the reaction AlI3* → AlI2* + I* on Al/Ir-terminated IrAl(110) | r²SCAN+rVV10//rev-vdW-DF2 (remark: this method puts whole depositions too far uphill) | reaction energy (each species adsorbed separately): -0.07 eV
W(110) (clean surface), reaction [CH3O3S]* + HfCl4 → Cl* + [CH3O3S]HfCl3* at a full inhibitor layer of methanesulfonic acid (bound by MeSO3H → CH3SO3* + ½ H2; 6.1 per nm²), less one molecule per cell,, 1.48 nm² of surface per supercell | r²SCAN+rVV10 (remark: an unconfirmed saddle) | Bader charge of the reacting W atom at the transition state: 0.07 e | Bader charge of the reacting O atom at the transition state: -1.39 e | Bader charge of the reacting Hf atom at the transition state: 2.57 e | Bader charge of the reacting Cl atom at the transition state: -0.69 e
gaseous SnCl2(C2H4), name: dichloro(ethylene)tin | ωB97X-D3(BJ) | Sn-Cl distance (center to ligand): 2.375 Å | shortest Sn-C distance (center to ligand): 2.937 Å | longest Sn-C distance (center to ligand): 3.000 Å | smallest C2H4-Sn-Cl angle: 83 degrees | largest C2H4-Sn-Cl angle: 88 degrees | Cl-Sn-Cl angle: 98 degrees
gaseous AlCl3⁺, doublet, cation of: aluminium trichloride | ωB97X-D3(BJ) | Hirshfeld charge on the Al atom: 0.72 e | least positive Hirshfeld charge on one Cl atom: -0.03 e | most positive Hirshfeld charge on one Cl atom: 0.15 e | Hirshfeld spin population on the Al atom: 0.01 | lowest Hirshfeld spin population on one Cl atom: 0.00 | highest Hirshfeld spin population on one Cl atom: 0.49
the gas-phase dissociative ionization e⁻ + Zr(NCO)(OMe)3 → Zr(NCO)(OMe)2 + OCH3⁺ (rearranged) + 2 e⁻ | ωB97M-V//ωB97X-D3(BJ) (remark: not checked against measurements) | thermochemical threshold energy at 0 K: 12.05 eV
SiH₃SiH₂* → SiH₃* + SiH₂* on Ru(10-15) | rev-vdW-DF2 (remark: not checked against measurements; an adsorbate has partly split) | reaction energy (each species adsorbed separately): -0.57 eV
substitutional Cu at the Al site 2.1 Å below the Al/Co-terminated CoAl(110) surface | rev-vdW-DF2 | height of Cu above the clean surface's top atoms: -2.15 Å | displacement of Cu from the lattice site: 0.03 Å | distance from Cu to the nearest Co: 2.40 Å | distance from Cu to the nearest Al: 2.78 Å | Bader charge of Cu: -0.14 e | largest displacement of a host atom: 0.05 Å
amorphous phase of GeO₂, reaction Ge-O + H2O → Ge-OH + H-O of one molecule with one Ge-O bond, scission of a representative 1.76 Å bond, with 4 O around the attacked germanium and 2 Ge subtending 126° at the leaving oxygen | PBE0-D3(BJ) on r²SCAN+rVV10 geometries (remark: a learned potential made the glass) | computed gap of the cell at Γ (before the molecule comes): 6.01 eV | computed gap of the cell at Γ (with the molecule beside it, before it reacts): 5.65 eV | computed gap of the cell at Γ (in the product): 5.66 eV
4H-silicon carbide, Mg_Si–V_Si pair, 4H polytype, charge +1, spin 3/2, on the quasi-cubic site of Si and the quasi-cubic site of Si, about C1 symmetry, nucleus: Si with 4 C at 1.84 to 1.89 Å, 1.84 Å from the atom with the most spin | DD-PBE0 on HSE06 geometries (remark: a state with opposed spins is lower; the ground state is unsure) | net spin on the atom (in its Voronoi cell): 0.010 electrons
hydroxylated m-ZrO₂(-111) at a bridging OH coverage of 4.5 nm⁻², Si atom (bonded to N and 3 C; one of 2 alike) of intact adsorbed SiMe3(NHSiMe3), surface coverage 0.75 nm⁻² | r²SCAN on r²SCAN+rVV10 geometries (remark: a bond of the surface opens) | Bader charge of Si (ground state): 2.85 e | Bader charge of Si (with the core hole, counting its charge): 2.06 e | adsorbate's gain of Bader electrons with the core hole (which overstates the charge transfer): 0.12
single gas-phase pair of neutral Mo and Hg atoms, lowest-energy electronic state found | scalar-relativistic r²SCAN | energy of the next electron configuration found above the lowest (1.5 Å apart): 0.29 eV | energy of the next electron configuration found above the lowest (1.6 Å apart): 0.23 eV | energy of the next electron configuration found above the lowest (1.8 Å apart): 0.03 eV | energy of the next electron configuration found above the lowest (2 Å apart): 0.59 eV
ionizing electron–HfCl(NH₂)₃ collision in the gas phase that yields the HfCl(NH₂)₂ cation, a neutral NH₂ fragment and 2 free electrons | CCSD(T)//ωB97X-D3(BJ) (remark: not checked against measurements) | thermochemical threshold energy at 0 K: 11.07 eV
copper (Cu) [Fm-3m], interstitial C paired with Al substituting for Cu, supercell of 108 sites, pair distance 3.20 Å, 3 shared host neighbours, C with 6 neighbouring Cu | r2SCAN (remark: not checked against measurements) | binding energy (positive if they attract): -0.047 eV
fluorite-type lutetium dihydride [Fm-3m], relaxed using the r2SCAN functional | r²SCAN + spin-orbit coupling + Boltzmann transport with a constant mean free path (remark: the same calculation in r2SCAN missed its lab check) | apparent carrier density from the size of the mean Hall coefficient at 295 K: 45.0 ×10²² cm⁻³ | Hall mobility at 295 K per nm of mean free path: 0.0996 cm²/(V s)
WCl₅ adsorbed on hydroxylated hexagonal La₂O₃(0001) with 10.0 OH per nm², non-dissociative adsorption, θ = 0.83 nm⁻² | r²SCAN+rVV10 (remark: one of several forms of this termination; the surface is metastable, as it has a lower form; a bond of the surface opens) | net Bader charge on the adsorbate: -0.58 e | vacuum level shift on adsorption: 2.24 eV | magnitude of the adsorbate's Hirshfeld spin moment: 1.02 μB
adsorbed Cu monomer on Rh(111) stretched biaxially by 3% | PBEsol (remark: not checked against measurements) | hopping diffusion barrier in the easiest direction: 0.121 eV